DFT results

HSE06 gives the (100) facet of tetragonal O6TiZr2 (P4_2/mnm) (7.1 Å thin film) a valence band maximum below the vacuum level of 8.55 eV.
HSEsol predicts that the (010) surface of Sr3Cd2P4 (C2/m) (6.4 Å film) (remark: doubtful: the gap is so narrow that the bands may be crossed or inverted) has a theoretical E_gap of 0.10 eV.
HISS predicts that C substituting for O (site 3 of 4) in BaNb7O9 (P4/mmm) (11.1% C) has a D(E) averaged from about 0.4 eV below to about 0.4 eV above EF of 0.200 states/eV per atom.
GGA-PBEsol gives the (101) facet of tetragonal Hf2Ru (P4/mmm) (12.3 Å thin film) a D(E) averaged from about 0.2 eV below to about 0.2 eV above EF of 0.819 states/eV per atom.
optB88-vdW gives Pd incorporated on the Cd sublattice (Pd_Cd) in CdP2Si chalcopyrite (substituted fraction x = 1/10) (remark: doubtful: it includes the strain energy of another functional's geometry) a substitutional energy of 0.60 eV.
r²SCAN+SOC gives the (010) surface of NaHgSe (C2/m) (8.0 Å film) (remark: doubtful: it includes the strain energy of another functional's geometry) a surface energy per unit area of 0.24 J m⁻².
GGA-PBEsol gives a neutral Mo-on-Cr antisite (14-fold site) in Ta3Mo2Cr3N4 (P4mm) (48-atom cell, from the pure elements) an E_f of 0.28 eV.
SevenNet-l3i5 (machine-learned potential) gives wolframite-type GaNbO4 a GH of 62.17 GPa, an E_VRH of 167.7 GPa, a Poisson's ratio (Voigt–Reuss–Hill average) of 0.349, a longitudinal sound velocity vl (polycrystalline) of 6.880 km/s, a polycrystalline transverse sound velocity of 3.316 km/s and a θD from the mean sound velocity of 497.6 K.
mTASK gives P incorporated on the S sublattice (P_S) (1-fold site) in tetragonal BiOS2Sb (P4/nmm) (12.5% P doping) a theoretical energy gap between occupied and unoccupied states of 0.000 eV.
r²SCAN predicts that Hf incorporated on the Al sublattice (Hf_Al) in B2 AlCo (3.7% Hf doping) has a lattice parameter a of 2.837 Å, an average distance from the impurity site to the 8 nearest atoms of 2.514 Å and a relative variation of the volume per atom of 1.491 %.
GGA-PBEsol predicts that Ir5CuAl4 (P4/mmm) has a theoretical E_gap of 0.00 eV.
r²SCAN gives a neutral Pb vacancy (V_Pb) (site 4 of 6) in monoclinic Pb3S2Se (Cm) (vs. pure elements, 36 atoms/cell) an E_f of 2.06 eV.